Computed values

When a random O atom in amorphous In-Ga-Zn oxide (In:Ga:Zn = 5:1:3) (defect-free) is calculated with LAK with a full core hole on r²SCAN geometries (remark: such values missed their lab check; a learned potential made the glass), the centroid of the O K-edge absorption (over 528 to 548 eV, with 1 eV broadening, calibrated to ZnO's measured peak, mean over 48 sites) is 538.40 eV, the centroid of the O K-edge absorption (over 528 to 548 eV, with 1 eV broadening, calibrated to ZnO's measured peak, lowest of 48 sites) is 537.92 eV, the centroid of the O K-edge absorption (over 528 to 548 eV, with 1 eV broadening, calibrated to ZnO's measured peak, highest of 48 sites) is 538.84 eV, the scatter (1σ) of the centroid of the O K-edge absorption (over 48 sites) is 0.24 eV and the centroid of the O K-edge absorption (over 528 to 548 eV, with 1 eV broadening, calibrated to ZnO's measured peak, mean over the 6 sites where it's bonded to 2 In and 1 Ga) is 538.48 eV.

When a Zr atom (bonded to 7 O at 2.21 to 2.67 Å and 1 Zr at 3.68 Å; 2.0 Å from the defect's centre; 2.4 Å into the amorphous ZrO2 from the interface) at an O vacancy (charge -2; 4.2 Å into the amorphous ZrO2 from the interface) in a stack of amorphous ZrO$_2$/amorphous Al$_2$O$_3$ heterostructure is calculated with r²SCAN ΔSCF on HSE06 geometries (remark: atoms' shifts narrowly missed their lab check; one small model of the interface), the core-level Zr 3d binding-energy shift (relative to the same atom without the defect) is -2.44 eV.

We ran transition-state theory with Eckart tunneling on PW6B95-D3(BJ)//ωB97X-D3(BJ) on the bimolecular gas-phase exchange MoO$_2$I$_2$ + TiCl$_4$ → MoO$_2$ClI + TiCl$_3$I (remark: not checked against measurements) and found that its log10 of the rate constant in cm³ molecule⁻¹ s⁻¹ (100 °C, high-pressure limit) is -18.4, its log10 of the rate constant in cm³ molecule⁻¹ s⁻¹ (200 °C, high-pressure limit) is -17.8, its log10 of the rate constant in cm³ molecule⁻¹ s⁻¹ (300 °C, high-pressure limit) is -17.4 and its log10 of the rate constant in cm³ molecule⁻¹ s⁻¹ (400 °C, high-pressure limit) is -17.1.

When a lone Nb atom on free-standing trigonal-prismatic (1H) monolayer MoS$_2$ with two O replacing the stacked S pair of one column (at the transition state for crossing the sheet) is calculated with r²SCAN+rVV10, the distance from the sheet's mid-plane is 0.84 Å, the Bader charge of Nb is 1.68 e, the Hirshfeld moment of Nb is 0.16 μB, the net spin moment is 1 μB, the shortest Nb-O distance is 1.94 Å and the shortest Nb-S distance is 2.46 Å.

When interstitial Cl in amorphous In-Ga-Zn oxide (In:Ga:Zn = 2:2:1) (mean over sites) is calculated with HSE06 (relaxed in HSE06) + transition-state theory with r²SCAN prefactors (remark: a learned potential made the glass; not checked against measurements; a lower hop is often missed; one hop doesn't show how mobile it is), the log10 of the lowest-barrier hop's rate per second (charge -1, Cl moves to another place, at 100 °C) is -6.6, the log10 of the lowest-barrier hop's rate per second (charge -1, Cl moves to another place, at 250 °C) is -1.2 and the log10 of the lowest-barrier hop's rate per second (charge -1, Cl moves to another place, at 400 °C) is 1.9.

When germanium diffusing by the vacancy mechanism in hexagonal niobium nitride (P$\bar{6}$m2, #187) (on the Nb sublattice, in a pair with one Nb vacancy) is calculated with r2SCAN (remark: this method missed its lab check), the activation energy of diffusion at a fixed vacancy concentration is 2.06 eV.

We ran DD-PBE0 on HSE06 geometries on the point defect Sb$_\text{Y}$ in cubic yttrium oxide (Ia$\bar{3}$, #206) (charge +1, spin 1/2, on the Y site with 6 O at a mean 2.28 Å, about C3 symmetry, nucleus: Y with 6 O at 2.24 to 2.36 Å, 3.52 Å from the atom with the most spin, mean of 3 alike) (remark: this charge is never the stable one; the isotropic part lacks core polarization) and found that its isotropic ⁸⁹Y hyperfine coupling a is -1.28 MHz and its axial ⁸⁹Y hyperfine coupling b (A∥ = a + 2b) is 0.10 MHz.

We ran PBEsol on rescaled r²SCAN geometries on the V_Hf–B complex in cubic hafnium carbide (Fm$\bar{3}$m, #225) (B in a 4C shell, host C pushed off the lattice, vacancy formation included, α-rhombohedral B and pure Hf as reservoirs) (remark: not checked against measurements) and found that its solution energy (without zero-point energy) is 6.57 eV.